Simulation summary

Task: estimate the ωB97X-D3(BJ) result for gaseous SnFI⁺ (doublet, cation of: fluoroiodotin).
Answer: Sn–F interatomic distance 1.912 angstrom, Sn–I interatomic distance 2.928 angstrom and F–Sn–I angle 77 deg